Si dangling bond (backed by two Si and one O) near the interface of SiO2 on Si(001) (model 3), 0.7 Å into the Si from interface 2, total charge +1, reaction: Si-H → bare Si + H in a nearby bond
functional: r2SCAN + transition-state theory with a kT/h prefactor
remark: one path at one site in one model; the same calculation in HSE06 missed its lab check
log10 of the ZPE-corrected reverse rate constant in s⁻¹ at 125 °C: 4.5
log10 of the ZPE-corrected reverse rate constant in s⁻¹ at 400 °C: 8.2

threefold-coordinated Si atom bonded to two Si and one O, close to the interface of HfO2/SiO2 on Si(001), 0.5 Å into the Si from interface 4, the lower (001) face of Si against SiO2, total charge 0, reaction: among the atoms of Si-H + HF, a step that breaks Si-H, O-H and Hf-F and forms Si-F, Hf-H and H-H
functional: r2SCAN+rVV10 + transition-state theory with a kT/h prefactor
remark: one path at one site in one model; a more direct path may be much lower; not checked against measurements
log10 of the ZPE-corrected reverse rate constant in s⁻¹ at 125 °C: -20.0
log10 of the ZPE-corrected reverse rate constant in s⁻¹ at 400 °C: -6.3

threefold-coordinated N with a dangling bond (bonded to three Ga) near Si3N4/GaN interfaces on polar GaN faces, 0.9 Å into the GaN from interface 2, the N face, (000-1), of GaN against Si3N4, total charge 0, reaction: N• + H2 → N-H + H
functional: r2SCAN + transition-state theory with a kT/h prefactor
remark: one path at one site in one model; the released atom ends up bonded, not free; not checked against measurements
log10 of the ZPE-corrected reverse rate constant in s⁻¹ at 125 °C: 1.0
log10 of the ZPE-corrected reverse rate constant in s⁻¹ at 400 °C: 6.1

normal O site near the interface of an amorphous SiO2 film on amorphous InGaZnO4 (model 2), 1.7 Å into the amorphous SiO2 from interface 1, total charge +1, reaction: O-H → H on another O, sought towards the channel's middle
functional: HISS + transition-state theory with a kT/h prefactor
remark: one path at one site in one model; not checked against measurements
log10 of the ZPE-corrected reverse rate constant in s⁻¹ at 125 °C: -2.8
log10 of the ZPE-corrected reverse rate constant in s⁻¹ at 400 °C: 3.9

near-interface oxygen vacancy in a-Al2O3/a-InGaZn4O7, 0.2 Å into the amorphous InGaZn4O7 from interface 2, total charge +1, reaction: H in the O vacancy → the vacancy + H on a nearby anion
functional: r2SCAN + transition-state theory with a kT/h prefactor
remark: one path at one site in one model; may include a change elsewhere in the stack; the end differs between HSE06 and r2SCAN; not checked against measurements
log10 of the ZPE-corrected reverse rate constant in s⁻¹ at 125 °C: -2.2
log10 of the ZPE-corrected reverse rate constant in s⁻¹ at 400 °C: 4.2

near-interface Si dangling bond with two Si and one Ge back-bonds in the HfO2/SiO2/Si-strained Si0.75Ge0.25(001) stack, 0.4 Å into the Si0.75Ge0.25 from interface 1, the upper (001) face of Si0.75Ge0.25 against SiO2, total charge 0, reaction: Si-H → bare Si + H in a nearby bond
functional: HISS + transition-state theory with a kT/h prefactor
remark: one path at one site in one model; the products have a lower arrangement; the same calculation in HSE06 missed its lab check
log10 of the ZPE-corrected reverse rate constant in s⁻¹ at 125 °C: 4.2
log10 of the ZPE-corrected reverse rate constant in s⁻¹ at 400 °C: 8.0

near-interface oxygen vacancy in a-HfO2/a-InGaZnO4, 0.1 Å into the amorphous InGaZnO4 from interface 2, total charge +1, reaction: H in the O vacancy → the vacancy + H on a nearby anion
functional: HISS + transition-state theory with a kT/h prefactor
remark: one path at one site in one model; the products have a lower arrangement; not checked against measurements
log10 of the ZPE-corrected reverse rate constant in s⁻¹ at 125 °C: 9.9
log10 of the ZPE-corrected reverse rate constant in s⁻¹ at 400 °C: 11.4

an O vacancy near the interface of amorphous HfO2 on amorphous InGaZn4O7, 1.8 Å into the amorphous HfO2 from interface 1, total charge 0, reaction: the O vacancy + H2 → 2 H on its cations
functional: r2SCAN+rVV10 + transition-state theory with a kT/h prefactor
remark: one path at one site in one model; may include a change elsewhere in the stack; not checked against measurements
log10 of the ZPE-corrected reverse rate constant in s⁻¹ at 125 °C: -4.6
log10 of the ZPE-corrected reverse rate constant in s⁻¹ at 400 °C: 2.8

regular Si-Si bond near the SiO2/Si0.75Ge0.25(001) interface with Si0.75Ge0.25 strained to Si, 1.6 Å into the Si0.75Ge0.25 from interface 1, total charge 0, reaction: Si-Si + H2 → Si-H + H-Si
functional: r2SCAN + transition-state theory with a kT/h prefactor
remark: one path at one site in one model; not checked against measurements
log10 of the ZPE-corrected reverse rate constant in s⁻¹ at 125 °C: -5.6
log10 of the ZPE-corrected reverse rate constant in s⁻¹ at 400 °C: 2.2

an O vacancy near the interface of amorphous HfO2 on amorphous InGa3Zn2O8, 0.2 Å into the amorphous HfO2 from interface 1, total charge 0, reaction: the O vacancy + H2 → 2 H on its cations
functional: RPBE + transition-state theory with a kT/h prefactor
remark: one path at one site in one model; the products have a lower arrangement; not checked against measurements
log10 of the ZPE-corrected reverse rate constant in s⁻¹ at 125 °C: 6.0
log10 of the ZPE-corrected reverse rate constant in s⁻¹ at 400 °C: 9.1

near-interface oxygen vacancy in a-HfO2/a-In2O3, 1.6 Å into the amorphous In2O3 from interface 2, total charge +1, reaction: H in the O vacancy → the vacancy + H on a nearby anion
functional: HISS + transition-state theory with a kT/h prefactor
remark: one path at one site in one model; an end point may not be fully relaxed; the products have a lower arrangement; not checked against measurements
log10 of the ZPE-corrected reverse rate constant in s⁻¹ at 125 °C: 8.7
log10 of the ZPE-corrected reverse rate constant in s⁻¹ at 400 °C: 10.7

threefold-coordinated C atom with one dangling bond and three Si neighbours, near the interface between SiO2 and the polar (0001) and (000-1) faces of 4H-SiC (model no. 4), 0.8 Å into the 4H-SiC from interface 2, the C face, (000-1), of 4H-SiC against SiO2, total charge 0, reaction: C• + H2 → C-H + H
functional: LC-ωPBE + transition-state theory with a kT/h prefactor
remark: one path at one site in one model; the products have a lower arrangement; the same calculation in HSE06 missed its lab check
log10 of the ZPE-corrected reverse rate constant in s⁻¹ at 125 °C: 6.1
log10 of the ZPE-corrected reverse rate constant in s⁻¹ at 400 °C: 9.1

an O vacancy near the interface of amorphous Al2O3 on amorphous In3GaZn2O8, 1.3 Å into the amorphous Al2O3 from interface 1, total charge +1, reaction: H in the O vacancy → the vacancy + H on a nearby anion
functional: HSE06 + transition-state theory with a kT/h prefactor
remark: one path at one site in one model; an end point may not be fully relaxed; not checked against measurements
log10 of the ZPE-corrected reverse rate constant in s⁻¹ at 125 °C: 0.7
log10 of the ZPE-corrected reverse rate constant in s⁻¹ at 400 °C: 5.9

O vacancy near the interface of amorphous Al2O3 on the (001) surface of bixbyite In2O3, 2.4 Å into the bixbyite In2O3 from interface 1, total charge 0, reaction: the O vacancy + H2 → 2 H on its cations
functional: r2SCAN + transition-state theory with a kT/h prefactor
remark: one path at one site in one model; the products have a lower arrangement; not checked against measurements
log10 of the ZPE-corrected reverse rate constant in s⁻¹ at 125 °C: -2.6
log10 of the ZPE-corrected reverse rate constant in s⁻¹ at 400 °C: 4.0